Computed values

transition-state theory on rev-vdW-DF2//r2SCAN+rVV10 run on methylated amorphous SiO2 with 2.8 × 10¹⁴ Si-CH3/cm² and 1.4 × 10¹⁴ OH/cm² (SiOCH model), reaction O-H* + Ru(tmm)(CO)3 → O-Ru(CO)3(tmm·H)* (Ru(tmm)(CO)3 = tricarbonyl(trimethylenemethane)ruthenium) at a full inhibitor layer of methanesulfonic acid (bound by MeSO3H + OH* → CH3SO3* + H2O; 0.7 per nm²), surface cell area 1.45 nm², p = 10 Pa (remark: not checked against measurements; one patch of a glass that a learned potential made; the product can fall back, so it assumes a further step that takes 1 s; the slab may have a lower form; with estimated vibrations) finished: log10 of the net rate per site in s⁻¹ at 150 °C, ignoring competing reactions = -27.5, log10 of the net rate per site in s⁻¹ at 250 °C, ignoring competing reactions = -24.9, log10 of the net rate per site in s⁻¹ at 350 °C, ignoring competing reactions = -23.2